{"formula": "beta-Ga2O3", "sg": "C2/m", "case": "interstitial Au, in the lowest form on its migration path", "xc": "HSE06", "remark": "not checked against measurements", "relaxation volume of the defect with charge +1, electron chemical potential at the VBM [Å3]": 18.9, "relaxation volume of the defect with charge +1, electron chemical potential at the CBM [Å3]": 26.3}
{"formula": "Cu", "sg": "Fm-3m", "case": "surface step with line direction [1-12] on the (110) plane, unreconstructed, monatomic height", "xc": "LDA on rescaled PBEsol geometries", "remark": "not checked against measurements; not resolved from the numerical error", "step interaction parameter A (E_int/L = A/w² for step length L and terrace width w) [meV Å]": 21}
{"formula": "Al2Nb3N", "sg": "P4132", "case": "geometry optimized at the r²SCAN level", "xc": "PBEsol + Boltzmann transport with a constant mean free path", "remark": "not checked against measurements", "three-axis average of the transverse orbital MR at a field-mean free path product of 100 T nm [%]": 5.9, "three-axis average of the transverse orbital MR at a field-mean free path product of 1000 T nm [%]": 140, "longitudinal orbital MR (three-axis average, field × mean free path = 100 T nm) [%]": 3.0, "longitudinal orbital MR (three-axis average, field × mean free path = 1000 T nm) [%]": 37}
{"formula": "a-In-Zn-O (cation ratio In:Zn = 1:3)", "case": "H atom (of a hydroxyl; nearest O at 0.977 and 1.91 Å; its O has Zn at 2.00 Å (which has 4 O), Zn at 2.17 Å (4 O), In at 2.33 Å (4 O)) at interstitial H (charge -1; as a hydroxyl; nearest metals Zn at 2.4 Å, Zn at 2.5 Å, Zn at 2.6 Å, Zn at 2.6 Å and Zn at 2.7 Å)", "xc": "LAK on r2SCAN geometries", "remark": "such values missed their lab check, which had only other elements; a learned potential made the glass; it may ionize in a larger cell; metals trap two of the electrons, and in HSE06 such forms are almost never as stable as charge +1", "C_Q (e²qQ/h) of ²H [MHz]": 0.257, "η_Q": 0.02}
{"formula": "the bcc W(110) / 3.5 O atoms per nm² / bcc W(110) junction", "case": "listed from the bottom up, close-packed rows parallel", "xc": "r2SCAN", "remark": "an idealized interface", "average Bader charge per O atom in the interlayer [e]": -1.23, "minimum O-W internuclear distance [Å]": 2.05}
{"formula": "amorphous 1:1:4 indium-gallium-zinc oxide", "case": "O atom (of a hydroxyl; neighbours Zn at 2.01 Å (which has 4 O), Zn at 2.12 Å (4 O), In at 2.14 Å (5 O); H at 1.011 Å; 1.01 Å from the defect) at interstitial H (charge +1; as a hydroxyl; nearest metals Zn at 2.3 Å, Zn at 2.4 Å, Zn at 2.4 Å, In at 2.5 Å and Zn at 2.6 Å)", "xc": "r2SCAN", "remark": "such values missed their lab check; a learned potential made the glass; includes a lasting rearrangement of the glass", "C_Q(¹⁷O) [MHz]": 3.99, "η_Q": 0.59}
{"formula": "wurtzite Al0.75Sc0.25N with oxygen substituted on 6.25% of anion sites and a compensating cation-vacancy concentration of 2.08% of cation sites", "case": "(0001) film, biaxial strain ε = -2%, one Al35Sc12N45O3 quasirandom cell, no domain walls", "xc": "LDA", "remark": "not checked against measurements", "elastic tensor component C11 [GPa]": 330, "elastic tensor component C12 [GPa]": 167, "elastic tensor component C13 [GPa]": 131, "elastic tensor component C33 [GPa]": 286, "elastic tensor component C44 [GPa]": 84}
{"formula": "CH2NH2 on Ni-terminated delta-Ni2Si(100) (axes b < a < c)", "xc": "optB88-vdW//rev-vdW-DF2", "remark": "the same calculation in rev-vdW-DF2 missed its lab check", "E_f [CH4(g)/NH3(g)/H2(g) reference] [eV]": 0.44}
{"formula": "amorphous 1:3:6 indium-gallium-zinc oxide", "case": "O atom (bonded to 1 Ga and 3 Zn; 2.79 Å from the defect) at an O vacancy holding two H (charge +2; as one H on metal and a hydroxyl; the missing O was bonded to 1 Ga and 3 Zn; nearest metals Ga at 1.7 Å, Zn at 2.0 Å, Zn at 2.1 Å, Zn at 2.4 Å and Ga at 3.3 Å)", "xc": "r2SCAN", "remark": "not checked against measurements; a learned potential made the glass; includes a lasting rearrangement of the glass; without the cell's charged background, about 0.2 eV higher per unit of positive charge; with the core hole its sign may differ", "initial-state O 1s core-level binding energy shift relative to the O average in the defect-free film [eV]": -0.27, "change in the atom's initial-state O 1s binding energy on introducing the defect [eV]": 0.15}
{"formula": "AlB2", "sg": "P6/mmm", "case": "geometry optimized at the r²SCAN level", "xc": "r2SCAN + Boltzmann transport with a constant mean free path", "remark": "not checked against measurements", "three-axis average of the transverse orbital MR at a field-mean free path product of 100 T nm [%]": 0.20, "three-axis average of the transverse orbital MR at a field-mean free path product of 1000 T nm [%]": 7.7, "longitudinal orbital MR (three-axis average, field × mean free path = 100 T nm) [%]": 0.050, "longitudinal orbital MR (three-axis average, field × mean free path = 1000 T nm) [%]": 2.5}
{"formula": "4H-SiC", "sg": "P63mc", "case": "substitutional manganese impurity at the silicon site (Mn_Si), 4H polytype, charge -2, spin 5/2, on the hexagonal site of Si, about C3v symmetry, nucleus: C with 4 Si at 1.86 to 1.90 Å, 4.78 Å from the atom with the most spin, mean of 9 alike", "xc": "PBEsol on HSE06 geometries", "A_iso(¹³C) [MHz]": 2.85, "dipolar part of the ¹³C hyperfine interaction, (A∥ − A_iso)/2 [MHz]": 0.39, "spin density integrated over the atom's Voronoi cell [electrons]": 0.013}
{"formula": "methylated silica glass (SiCOH) with equal numbers of methyl groups and Si atoms (simulation cell Si22C22O33H66)", "case": "reaction Si-O + HF → Si-F + H-O of one molecule with one Si-O bond, for one 1.63 Å Si–O bond selected for low transition-state energy, attacked Si coordinated by 3 O and 1 C, leaving O by 2 Si, Si–O–Si angle 132°", "xc": "r2SCAN on r2SCAN+rVV10 geometries", "remark": "the same calculation in r2SCAN+rVV10 missed its lab check on reaction energies; the glass is a bond-switching model", "reaction energy ΔE referenced to the isolated molecule and the bare glass, negative if favorable [eV]": -0.18}
{"formula": "interstitial In in amorphous Al3O3N", "case": "energetically preferred site of each cell, arithmetic mean over cells", "xc": "DD-PBE0 on r2SCAN geometries", "remark": "not checked against measurements; a learned potential made the glass", "ε(3+/1+) − E_v [eV]": 3.10}
{"formula": "a-Ga-Zn-O (cation ratio Ga:Zn = 1:2)", "case": "O vacancy (charge +1; the missing O was bonded to 1 Ga and 3 Zn; nearest metals Ga at 2.0 Å, Zn at 2.2 Å, Zn at 2.3 Å, Zn at 2.7 Å and Zn at 3.3 Å)", "xc": "LAK on r2SCAN geometries", "remark": "not checked against measurements; a learned potential made the glass; this form is never the stable one in HSE06", "In, Ga and H hyperfine-induced ESR width (SD of the full spectrum about its centre) [mT]": 94.4, "standard deviation σ of the entire In, Ga and H hyperfine pattern in ESR after removing the nucleus with the largest contribution [mT]": 2.0, "effective fraction of the ~160-atom cell over which the spin is delocalised (participation ratio)": 0.038}
{"formula": "bare Ir(111)", "case": "reaction SiMe3(NMe2) → C5H14NSi* + H* (by C-H scission; SiMe3(NMe2) = (dimethylamino)trimethylsilane), 1.02 nm² cell, gas at 10 Pa", "xc": "transition-state theory on optB88-vdW//r2SCAN+rVV10", "remark": "r2SCAN+rVV10 missed its lab check on sticking probabilities; assumes that the H is carried off", "log₁₀ of the net reaction rate per surface site (s⁻¹) at 150 °C, side reactions ignored": 4.1, "log₁₀ of the net reaction rate per surface site (s⁻¹) at 250 °C, side reactions ignored": 2.9, "log₁₀ of the net reaction rate per surface site (s⁻¹) at 350 °C, side reactions ignored": 2.0, "log₁₀ of the net reaction rate per surface site (s⁻¹) at 450 °C, side reactions ignored": 1.4}
{"formula": "an SnS-type monolayer of SnTe", "case": "at -2% strain along the zigzag axis with the other axis held, relaxed from a polar start", "xc": "r2SCAN+rVV10", "remark": "not checked against measurements", "calculated E_gap [eV]": 0.62}
{"formula": "reaction MoO(PhEt)* → Mo(PhEt)* + O* on Mo(110)", "case": "PhEt: ethylbenzene", "xc": "RPBE//rev-vdW-DF2", "remark": "the saddle has no imaginary mode on a rigid slab", "activation energy from the adsorbed reactant [eV]": 0.60}
{"formula": "gas-phase reaction GaMe2I → GaMe2 + I", "xc": "a collision-limit estimate on CCSD(T)//PBE0-D3(BJ)", "remark": "not checked against measurements", "common logarithm of an upper bound on the high-pressure-limit rate constant in s⁻¹ at 200 °C": -20.4, "common logarithm of an upper bound on the high-pressure-limit rate constant in s⁻¹ at 300 °C": -13.9, "common logarithm of an upper bound on the high-pressure-limit rate constant in s⁻¹ at 400 °C": -9.4}
{"formula": "B-doped wurtzite Al0.75Sc0.25N with B on 12.5% of cation sites", "case": "stress-free, single Al30Sc12B6N48 special quasirandom structure, collective polarization reversal through the hexagonal-BN-like intermediate", "xc": "r2SCAN+rVV10", "remark": "this method missed its lab check; real films switch at far lower fields", "ideal coercive field from the steepest point of the switching energy profile, forward [MV/cm]": 20.0, "intrinsic E_c from the steepest slope of the path (backward) [MV/cm]": 29.7}
{"formula": "clean monoclinic ZrO2(-111) slab", "case": "surface Zr atom (bonded to 6 O, and to F of the adsorbate; 0.8 Å below the adsorbate-free surface's top heavy atom; one of 2 alike) beside reacted hexafluorobutadiene (split into C4F4 (on O and Zr) and 2 × F (on Zr)), adsorption density 0.75 nm⁻²", "xc": "PBEsol ΔSCF on r2SCAN+rVV10 geometries", "remark": "its lab check passed, but had no case like this; other products may be lower; less sure for a transition metal in a compound", "Zr 3d5/2 CLS relative to the substrate component [eV]": 0.22}
{"formula": "Zn substituting for Si at the Σ11 (113)[1-10] symmetric tilt grain boundary in fluorite CoSi2", "case": "substituting on the most compressed Si site, one solute atom per 0.94 nm²", "xc": "r2SCAN", "remark": "not checked against measurements", "segregation energy E_seg (zero: solute substituting in bulk CoSi2, negative: bound) [eV]": -0.72}
{"formula": "gas-phase dissociative ionization e⁻ + HfCl2(OEt) → HfCl2⁺ + OEt + 2 e⁻", "xc": "PBE0-D3(BJ)//ωB97X-D3(BJ)", "remark": "not checked against measurements; a structure keeps a stray imaginary mode", "0 K thermochemical threshold energy [eV]": 12.58}
{"formula": "α-quartz SiO2", "case": "pair made of a substitutional germanium impurity at the silicon site and a substitutional carbon impurity at the oxygen site (Ge_Si–C_O), charge -1, spin 1/2, about C1 symmetry, nucleus: O with 2 Si at 1.60 to 1.65 Å, 2.81 Å from the atom with the most spin", "xc": "HSE06", "isotropic ¹⁷O hyperfine constant A_iso [MHz]": -8.02, "electron–nuclear dipolar coupling constant T for ¹⁷O (A∥ = A_iso + 2T) [MHz]": -5.06, "quadrupolar coupling constant χ of oxygen-17 [MHz]": -5.04, "quadrupolar asymmetry parameter η_Q": 0.33, "spin density integrated over the atom's Voronoi cell [electrons]": 0.030, "spin-up minus spin-down s occupation in the atom's PAW sphere [electrons]": 0.001}
{"formula": "a-Ga-Zn-O (cation ratio Ga:Zn = 2:1)", "case": "Ga atom (bonded to 4 O at 1.76 to 1.87 Å), quenched structure 1, no defects", "xc": "HSE06 on r2SCAN geometries", "remark": "such values missed their lab check; a learned potential made the glass; the sign means little, as η is near 1", "C_Q(⁷¹Ga) [MHz]": -20.4}